Simulation summary

Ga2TeSe in P-6m2, under 8 GPa pressure
functional: LDA
lowest optical-branch frequency at the BZ center (negative for an imaginary mode): 34.21 cm-1